Calculated properties

According to r²SCAN+rVV10, antipolar orthorhombic (Pbca) Hf<sub>0.5</sub>Zr<sub>0.5</sub>O<sub>2</sub> co-doped with 12.5 cat.% La and 12.5 cat.% Ta (fully relaxed, single Hf<sub>12</sub>Zr<sub>12</sub>La<sub>4</sub>Ta<sub>4</sub>O<sub>64</sub> SQS) has an average AIM (Bader) charge of La of 2.14 e, an average AIM (Bader) charge of Hf of 2.73 e, an average AIM (Bader) charge of Zr of 2.69 e, an average AIM (Bader) charge of Ta of 3.02 e and an average AIM (Bader) charge of O of -1.34 e.
At the B2GP-PLYP-D3(BJ)//ωB97X-D3(BJ) level, the gas-phase dissociative ionization e⁻ + SiMe2(tBu) → SiMe(tBu) + CH3⁺ + 2 e⁻ (remark: not checked against measurements) shows a 0 K thermochemical threshold energy of 12.51 eV.